Simulation summary

Calculations on a dilute Ga impurity in hexagonal WC with r²SCAN yield a solution energy of Ga on the C site of 5.43 eV, a ΔH_sol(Ga on C site) at saturation of 5.54 eV and a relaxation volume of Ga on the C site of 11.1 Å3. With r2SCAN+rVV10, we obtain for Al2Sr2O5 in Ima2 a cell volume per atom of 12.3 Å3/atom. Calculations on a (103)-oriented surface of Y3P2S in Immm with r²SCAN yield an adsorption energy of the undissociated H2 molecule with the r²SCAN meta-GGA of -0.18 eV. With r2SCAN+rVV10, we obtain for GaInCu2Te2Se2 in C2 a cell volume per atom of 25.6 Å3/atom.